formula & space group & system & functional & remark & base-10 logarithm of the solid solubility of oxygen at 100 °C in atoms per matrix atom & base-10 logarithm of the solid solubility of oxygen at 400 °C in atoms per matrix atom & base-10 logarithm of the solid solubility of oxygen at 800 °C in atoms per matrix atom \\
\hline
NbAl$_3$ & I4/mmm & O interstitial ($\mathrm{O_{i}}$), at 1 bar O$_2$, assuming no compound formation & RPBE on rescaled r2SCAN geometries & not checked against measurements; beyond the dilute limit, so only a formal value & 9.8 & 3.4 & 0.5 \\
Mo & Im-3m & O–vacancy complex, equilibrium vacancies, 1 bar H$_2$O + 1 bar H$_2$, compound formation excluded & RPBE on rescaled r2SCAN geometries & not checked against measurements & -37.4 & -21.3 & -13.6 \\